Calculated properties

crystal, space group, system, theory, remark, result, observed
sapphire (Al2O3), -, "Cr atom occupying an Al lattice site, total magnetic moment 3 μB for q = 0 and 4 μB for q = -1", r2SCAN meta-GGA, this method missed its lab check, charge-state transition level (0/-) referenced to the VBM 5.50 eV; charge-state transition level (0/-) under the CBM 1.65 eV, -
A-La2O3, -, "Fe atom occupying a La lattice site, lowest formation energy configuration for each q", HSE06 hybrid DFT, not checked against measurements, charge-state transition level (2+/+) referenced to the VBM 0.65 eV; rate of change with pressure of E_T − E_V for the (+2/+1) level -5 meV/GPa; ∂(E_CBM − ε(+2/+1))/∂P 10 meV/GPa, -
beta-Si3N4, P63/m, "Mg on Si's site, in its lowest form at each charge", r2SCAN meta-GGA, not checked against measurements, charge-state transition level (-/2-) referenced to the VBM 0.90 eV; rate of change with pressure of E_T − E_V for the (-1/-2) level 2 meV/GPa; ∂(E_CBM − ε(-1/-2))/∂P 13 meV/GPa, -
4H-SiC, -, "Si antisite on the C site, at the k site of C, total magnetic moment 1 μ_B for q = +1 and 0 μ_B for q = 0", r2SCAN meta-GGA, this method missed its lab check, charge-state transition level (+/0) referenced to the VBM 0.06 eV; charge-state transition level (+/0) under the CBM 2.55 eV, -
rhombohedral ZnInGaO4, R3m, Pt atom occupying a Ga lattice site, r2SCAN with HSE06 band edges, "spin-orbit coupling matters here, and is left out; less sure for a partly filled d or f shell; the host's gap may be too narrow", charge-state transition level (+/0) referenced to the VBM 1.13 eV; charge-state transition level (+/0) under the CBM 1.89 eV; charge-state transition level (0/-) referenced to the VBM 2.14 eV; charge-state transition level (0/-) under the CBM 0.88 eV, -
cubic Y2O3, Ia-3, "O interstitial, lowest formation energy configuration for each q", HSE06 hybrid DFT, not checked against measurements, charge-state transition level (0/2-) referenced to the VBM 2.05 eV; rate of change with pressure of E_T − E_V for the (0/-2) level 11 meV/GPa; ∂(E_CBM − ε(0/-2))/∂P 18 meV/GPa, -
c-Si, -, Rh on a lattice site, DD-RSH-CAM, not converged with the cell's size; less sure for a partly filled d or f shell, charge-state transition level (0/-) referenced to the VBM 0.96 eV; charge-state transition level (0/-) under the CBM 0.13 eV, "Si (Fd-3m): defect level below the conduction band 0.31 eV (for Rh, acceptor, substitutional), defect level below the conduction band 0.32 eV (single crystal, for Rh, acceptor, substitutional, quenched sample)"
orthorhombic Si2N2O, Cmc2_1, "O antisite on the N site, lowest formation energy configuration for each q", DD-r2SCAN, not checked against measurements, charge-state transition level (+/-) referenced to the VBM 5.57 eV; rate of change with pressure of E_T − E_V for the (+1/-1) level 21 meV/GPa; ∂(E_CBM − ε(+1/-1))/∂P 42 meV/GPa, -
α-TeO2, P4_12_12, Ga atom occupying a Te lattice site, DD-RSH-CAM, a lower state may be missing; the carriers may be the host's own; a charge may not be stable; the host's gap may be too wide, charge-state transition level (-/3-) referenced to the VBM 4.02 eV; charge-state transition level (-/3-) under the CBM 0.91 eV, -
alpha-GaN, -, "Rh interstitial, total magnetic moment 0 μB for q = +3 and 1 μB for q = +2", HSE06 hybrid DFT, -, charge-state transition level (3+/2+) referenced to the VBM 0.97 eV; charge-state transition level (3+/2+) under the CBM 2.24 eV, -
monoclinic HfO2, P21/c, "Ni on Hf's site, net spin 2 μB at charge -2 and 1 μB at charge -3", HSE06 hybrid DFT, -, charge-state transition level (2-/3-) referenced to the VBM 5.38 eV; charge-state transition level (2-/3-) under the CBM 0.34 eV, -
YAG (Y3Al5O12), Ia-3d, "La atom occupying an Al lattice site, lattice site of multiplicity 16 and Wyckoff letter a, bonded to 6 O, bond lengths averaging 1.92 Å", r2SCAN with HSE06 band edges + a polaron self-interaction correction, less sure for a partly filled d or f shell; the host's gap may be too narrow, charge-state transition level (+/0) referenced to the VBM 0.96 eV; charge-state transition level (+/0) under the CBM 5.30 eV, -
Si_ad on free-standing ML 2H-MoTe2, -, -, r2SCAN+rVV10 + SOC, the same atoms are lower as another defect; such values missed their lab check, charge-state transition level (2+/+) referenced to the VBM -0.04 eV; charge-state transition level (2+/+) under the CBM 1.08 eV; absolute (+2/+1) transition level (vacuum level = 0) -4.99 eV; charge-state transition level (+/0) referenced to the VBM 0.45 eV; charge-state transition level (+/0) under the CBM 0.59 eV; absolute (+1/0) transition level (vacuum level = 0) -4.50 eV, -
a-In-Ga-Zn-O (In:Ga:Zn = 1:1:4) containing an O_i defect, -, "at a site where it rests at charge 0 as a peroxide ion, with O bonded to Zn at 1.94 Å, Zn at 1.94 Å, In at 2.54 Å, and O bonded to In at 2.12 Å, Zn at 2.21 Å", r2SCAN meta-GGA, "a learned potential made the glass; not checked against measurements, and a related check on crystals missed; one site in one model", charge-state transition level (0/2-) referenced to the VBM 0.38 eV, -
rutile TiO2, -, B interstitial, r2SCAN with HSE06 band edges + a polaron self-interaction correction, a lower state may be missing; the host's gap is unsure, charge-state transition level (3+/2+) referenced to the VBM 3.23 eV; charge-state transition level (3+/2+) under the CBM 0.15 eV, -
2H-WSe2, P63/mmc, Rh on W's site, DD-RSH-CAM, less sure for a partly filled d or f shell; a charge may not be stable, charge-state transition level (-/2-) referenced to the VBM 1.40 eV; charge-state transition level (-/2-) under the CBM 0.11 eV, -
zinc-blende SiGe, -, "Ge interstitial, ordered-alloy cell, N↑ − N↓ equivalent to 0 μB with defect charge +2 and 1 μB with defect charge +1", DD-r2SCAN, one charge is never the lowest (negative U), charge-state transition level (2+/+) referenced to the VBM 0.73 eV; charge-state transition level (2+/+) under the CBM 0.36 eV, -
interstitial Sr atom in OSG (SiCOH) with two methyl groups per three Si atoms, -, mean of per-cell minimum-energy sites, r2SCAN meta-GGA, not checked against measurements; the glass is a bond-switching model, charge-state transition level (2+/0) referenced to the VBM 3.81 eV, -
cristobalite-like GeSe2, I-42d, Zr on Ge's site, r2SCAN+rVV10 with HSE06 band edges, less sure for a partly filled d or f shell, charge-state transition level (0/2-) referenced to the VBM 1.73 eV; charge-state transition level (0/2-) under the CBM 0.65 eV, -
wurtzite ZnO, P6_3mc, "complex of a Zn monovacancy and the H interstitial, lowest formation energy configuration for each q", HSE06 hybrid DFT, not checked against measurements, charge-state transition level (+/0) referenced to the VBM 0.27 eV; rate of change with pressure of E_T − E_V for the (+1/0) level -24 meV/GPa; ∂(E_CBM − ε(+1/0))/∂P 40 meV/GPa, -
interstitial O in amorphous In-Zn oxide (In:Zn = 1:1), -, "at a site where it rests at charge 0 as a peroxide ion, with O bonded to Zn at 1.98 Å, Zn at 2.10 Å, In at 2.62 Å, and O bonded to Zn at 2.03 Å, In at 2.11 Å", r2SCAN meta-GGA, "a learned potential made the glass; not checked against measurements, and a related check on crystals missed; one site in one model", charge-state transition level (0/2-) referenced to the VBM 0.48 eV, -
zinc-blende GaP, -, W interstitial, HSE06 hybrid DFT, "a lower state may be missing; spin-orbit coupling matters here, and is left out; less sure for a partly filled d or f shell; this method missed its lab check", charge-state transition level (2+/+) referenced to the VBM 0.56 eV; charge-state transition level (2+/+) under the CBM 1.70 eV; charge-state transition level (+/0) referenced to the VBM 1.10 eV; charge-state transition level (+/0) under the CBM 1.16 eV, -
polar orthorhombic ZrO2, -, "H atom occupying an O lattice site, Wyckoff 4a site, coordinated by 3 Zr and 1 O, mean neighbour distance 2.23 Å", HSE06 hybrid DFT, the carriers may be the host's own; the host's gap may be too narrow; this method missed its lab check, charge-state transition level (+/-) referenced to the VBM 4.91 eV; charge-state transition level (+/-) under the CBM 0.62 eV, -
O adatom defect in free-standing monolayer h-BN, -, -, r2SCAN+rVV10 + SOC, such values missed their lab check, charge-state transition level (+/0) referenced to the VBM -1.81 eV; absolute (+1/0) transition level (vacuum level = 0) -7.85 eV; charge-state transition level (0/-) referenced to the VBM 2.58 eV; absolute (0/-1) transition level (vacuum level = 0) -3.47 eV; charge-state transition level (-/2-) referenced to the VBM 5.76 eV; absolute (-1/-2) transition level (vacuum level = 0) -0.28 eV, -
an extra Pb atom in amorphous InGaZnO4, -, mean over cells' lowest sites, PBEsol on r2SCAN geometries, not checked against measurements; a learned potential made the glass; inside a band, charge-state transition level (4+/2+) referenced to the VBM -0.20 eV, -
α-Ge, -, Ru interstitial, HSE06 hybrid DFT, "an unsure finite-size correction; a lower state may be missing; spin-orbit coupling matters here, and is left out; less sure for a partly filled d or f shell; a charge may not be stable; this method missed its lab check", charge-state transition level (+/0) referenced to the VBM 0.32 eV; charge-state transition level (+/0) under the CBM 0.44 eV; charge-state transition level (0/-) referenced to the VBM 0.37 eV; charge-state transition level (0/-) under the CBM 0.38 eV, -
alpha-quartz SiO2, P3_221, "Pd atom occupying a Si lattice site, total magnetization (μB): 1 for q = -1, 0 for q = -2, metastable minimum for q = -2", r2SCAN meta-GGA, a lower state was found; this method missed its lab check, charge-state transition level (-/2-) referenced to the VBM 4.57 eV; charge-state transition level (-/2-) under the CBM 2.04 eV, -
2H-MoSe2, -, In atom occupying a Mo lattice site, r2SCAN+rVV10 with HSE06 band edges, not converged with the cell's size; a charge may not be stable; this method missed its lab check, charge-state transition level (+/0) referenced to the VBM 0.03 eV; charge-state transition level (+/0) under the CBM 1.36 eV, -
wurtzite AlN, P63mc, "interstitial H, in its lowest form at each charge", r2SCAN meta-GGA, not checked against measurements, charge-state transition level (+/-) referenced to the VBM 2.62 eV; rate of change with pressure of E_T − E_V for the (+1/-1) level -5 meV/GPa; ∂(E_CBM − ε(+1/-1))/∂P 47 meV/GPa, -
zinc-blende ZnTe, -, Cr interstitial, r2SCAN+rVV10 with HSE06 band edges, "a lower state may be missing; spin-orbit coupling matters here, and is left out; less sure for a partly filled d or f shell; a charge may not be stable", charge-state transition level (2+/+) referenced to the VBM 0.22 eV; charge-state transition level (2+/+) under the CBM 2.10 eV, -
c-In2O3, -, Pd interstitial, r2SCAN with HSE06 band edges, a lower state may be missing; less sure for a partly filled d or f shell; the host's gap may be too narrow, charge-state transition level (2+/+) referenced to the VBM 2.01 eV; charge-state transition level (2+/+) under the CBM 0.59 eV; charge-state transition level (+/0) referenced to the VBM 2.54 eV; charge-state transition level (+/0) under the CBM 0.07 eV, -
B1 MgO, -, "S atom occupying an O lattice site, total magnetic moment 0 μB for q = +4 and 1 μB for q = +3", HISS, one charge is never the lowest (negative U); an unsure charge correction; this method missed its lab check, charge-state transition level (4+/3+) referenced to the VBM 1.97 eV; charge-state transition level (4+/3+) under the CBM 5.84 eV, -